NbTa$_{2}$P$_{3}$ [#174] by DFT-r2SCAN => density of electronic states g(E) within roughly 0.2 eV on either side of the Fermi level 0.386 states/eV per atom
C54-TiSi$_{2}$, -3% uniaxial strain parallel to [001] by DFT (LDA) => density of electronic states g(E) within roughly 0.2 eV on either side of the Fermi level 0.325 states/eV per atom, strain-induced change in total energy 16.99 meV/atom, applied uniaxial stress (σ > 0 for tension) -13.86 GPa
Ti$_{2}$TaZrSi$_{4}$ [#47], -1.2% equibiaxial strain in (100) by BLYP => density of electronic states g(E) within roughly 0.2 eV on either side of the Fermi level 0.528 states/eV per atom
Pd$_{2}$PtVSi$_{4}$ [#6] by BLYP => density of electronic states g(E) within roughly 0.2 eV on either side of the Fermi level 0.648 states/eV per atom